| Crystal | System | Method | Remark | Log10 of the forward rate constant in s⁻¹ (200 °C) | Log10 of the forward rate constant in s⁻¹ (300 °C) | Log10 of the forward rate constant in s⁻¹ (400 °C) | Log10 of the backward rate constant in s⁻¹ (300 °C, per site at unit coverages) | Log10 of the reaction probability per collision from the gas (300 °C) |
|---|---|---|---|---|---|---|---|---|
| the reaction Al(acac)(CH3)2* → Al(CH3)2* + acac* on Ru(10-15) | acac: acetylacetonate | harmonic transition-state theory on r²SCAN+rVV10//rev-vdW-DF2 | the same calculation in rev-vdW-DF2 missed its lab check on barriers; only an estimate, as no saddle converged; further bonds break past the saddle | 10.5 | 11.1 | 11.6 | 8.2 | 0.0 |
| the reaction cyclo[C(CH2CH3)CH2CH2CH2CH2CH]* → cyclo[C(CH2CH3)CH2CH2CH2CHCH]* + H* on Mo(110) | - | harmonic transition-state theory on optB88-vdW//rev-vdW-DF2 | the same calculation in rev-vdW-DF2 missed its lab check on barriers | 12.0 | 12.2 | 12.3 | 7.1 | 0.0 |